Task: estimate the r2SCAN+rVV10 result for amorphous Ti85Zr15 oxide (remark: a learned potential made the glass).
Answer: density d 4.22 g/cm^3

Task: estimate the r2SCAN+rVV10 result for glassy Se46Sb40Ge14 (remark: a learned potential made the glass).
Answer: volumetric mass density 5.204 g/cm^3, elastic modulus (E) 23.600 GPa, mean coordination 2.753, mean bond length 2.633 Å and per-atom formation energy -0.106 eV/atom

Q: What does r2SCAN+rVV10 give for glassy Te55S35Ga10 (remark: a learned potential made the glass)?
A: The volumetric mass density is 4.788 g/cm^3, the elastic modulus (E) is 21.547 GPa, the mean coordination is 2.403, the mean bond length is 2.548 Å and the per-atom formation energy is -0.075 eV/atom.

Q: What does r2SCAN+rVV10 give for amorphous La64Ti36 oxide (remark: a learned potential made the glass)?
A: The density d is 5.56 g/cm^3.